Calculations on TlWOIBr3 (Cm) with DFT-HSE06 (remark: doubtful: it includes the strain energy of another functional's geometry) yield an energy relative to the composition-weighted average of WTlOBr4 and WTlOI4 in their C2/m forms of -1.005 meV/atom. Calculations on TlWOI2Br2 (C2/m) with HISS (remark: doubtful: it includes the strain energy of another functional's geometry) yield an energy relative to the composition-weighted average of WTlOBr4 and WTlOI4 in their C2/m forms of 2.128 meV/atom.